Simulation summary

crystal & case & theory & remark & result \\
\hline
Al2O3 (amorphous, bare surface) & surface Al atom (bonded to 3 O, and to Cl of the adsorbate; 0.3 Å below the adsorbate-free surface's top heavy atom) beside intact adsorbed SiH2Cl2, at a coverage of 0.90/nm² & HSE06 ΔSCF on r2SCAN+rVV10 geometries & its lab check passed, but had no case like this; one small patch, and a learned potential made the glass; its calibration, in a metal, may not carry over; at best metastable, as a reacted form is lower & core-level Al 2p3/2 binding energy (from the vacuum level of the adsorbate-free surface, calibrated to one measured line) 79.67 eV \\
adsorbate-free Al(111) & surface Al atom (bonded to 8 Al, and to Co of the adsorbate; 0.1 Å below the adsorbate-free surface's top heavy atom; one of 2 alike) beside the adsorbed product of the step Co(C5H5)(CO)* → Co(C5H5)* + CO* (earlier: CoCp(CO)2 dissociates at its bond to CO), at a coverage of 0.91/nm² & RPBE ΔSCF on r2SCAN+rVV10 geometries & its lab check passed, but had no case like this; the product may have lower forms & core-level Al 2p3/2 binding energy (from the Fermi level, calibrated to one measured line) 72.35 eV; core-level Al 2p3/2 binding-energy shift (relative to the substrate's own line) -0.30 eV \\